* HfBa<sub>4</sub>N<sub>4</sub> (#2): r2SCAN meta-GGA second-order elastic constant C<sub>11</sub> 94.0 GPa, second-order elastic constant C<sub>12</sub> 42.1 GPa, second-order elastic constant C<sub>13</sub> 44.3 GPa, second-order elastic constant C<sub>22</sub> 82.9 GPa, second-order elastic constant C<sub>23</sub> 48.2 GPa, second-order elastic constant C<sub>33</sub> 95.2 GPa
* Ag<sub>2</sub>Ca<sub>6</sub>N (#14): r2SCAN meta-GGA second-order elastic constant C<sub>44</sub> 23.3 GPa, second-order elastic constant C<sub>55</sub> 15.7 GPa, second-order elastic constant C<sub>66</sub> 14.6 GPa, second-order elastic constant C<sub>15</sub> -0.9 GPa, second-order elastic constant C<sub>25</sub> -3.4 GPa, second-order elastic constant C<sub>35</sub> 0.8 GPa
* Ga<sub>3</sub>PdZr<sub>2</sub> (#8): r2SCAN meta-GGA second-order elastic constant C<sub>46</sub> 4.0 GPa
* Ni<sub>6</sub>MnV (#123): r2SCAN meta-GGA second-order elastic constant C<sub>11</sub> 294 GPa, second-order elastic constant C<sub>12</sub> 166 GPa, second-order elastic constant C<sub>13</sub> 165 GPa, second-order elastic constant C<sub>33</sub> 296 GPa, second-order elastic constant C<sub>44</sub> 141 GPa, second-order elastic constant C<sub>66</sub> 145 GPa
* Ho2OsGe2 (C2/m): r2SCAN meta-GGA second-order elastic constant C<sub>11</sub> 185 GPa, second-order elastic constant C<sub>12</sub> 77.8 GPa, second-order elastic constant C<sub>13</sub> 61.5 GPa, second-order elastic constant C<sub>22</sub> 207 GPa, second-order elastic constant C<sub>23</sub> 73.7 GPa, second-order elastic constant C<sub>33</sub> 207 GPa
* BiBaO<sub>2</sub>F (#11): r2SCAN meta-GGA second-order elastic constant C<sub>46</sub> -3.0 GPa
* K<sub>3</sub>P (#194): r2SCAN+rVV10 second-order elastic constant C<sub>11</sub> 31.2 GPa, second-order elastic constant C<sub>12</sub> 14.8 GPa, second-order elastic constant C<sub>13</sub> 5.4 GPa, second-order elastic constant C<sub>33</sub> 37.3 GPa, second-order elastic constant C<sub>44</sub> 5.7 GPa
* Co<sub>4</sub>Y<sub>3</sub> (#71): r2SCAN meta-GGA second-order elastic constant C<sub>44</sub> 42.1 GPa, second-order elastic constant C<sub>55</sub> 36.8 GPa, second-order elastic constant C<sub>66</sub> 38.8 GPa